Computed values

Crystal, Symmetry, System, Functional, Remark, Result
Ba2LaSbO6, No. 225, -, DFT (PBE), -, formation energy -2.61 eV/atom
Sn2SSe, -, sheet, HSE03, -, ionization potential 4.65 eV
SbFeO3, R3c, spins alternating (0001) planes, DFT-LDA, -, density 6.529 g/cm³; mean distance to the nearest neighbour 1.951 Å
lanthanum yttriate (LaYO3), No. 156, uniaxial strain ε = +1.5% along [0001], DFT (PBEsol), -, electron effective mass 0.99 m_e
emplectite CuBiS2, -, under biaxial strain of +3.6% in the (001) plane, DFT (PBE), doubtful, strain normal to the (001) plane -3.897 %
Ti2Co2GeSi, No. 174, -, DFT (PBEsol), -, density of states within about 0.4 eV of the Fermi level 0.762 states/eV per atom
W4MoC5, Cm, "-3% uniaxial strain along [010], other dimensions held", r2SCAN meta-GGA, -, calculated band gap 0.00 eV
Hf2Rh, No. 140, -, PET-OMAD-S (machine-learned potential), -, lowest optical phonon at the zone centre (negative if imaginary) 66.92 cm⁻¹
tungsten(IV) telluride (WTe2), -, nanosheet, HSE06@PBE, "doubtful: the step to a band edge, which was taken from another method's bands, may not hold here", calculated smallest direct gap 1.793 eV
CsW2Se6, Fd-3m, -, DFT (PBE), -, lattice constant a 13.28 Å; density 5.532 g/cm³; mean distance to the nearest neighbour 2.685 Å
BiMn2SbO6, No. 8, -, vdW-DF, -, volume 13.4 Å³/atom
Ag2ZnIn2S5, No. 156, under biaxial strain of +3% in the (0001) plane, DFT-LDA, -, calculated band gap 0.00 eV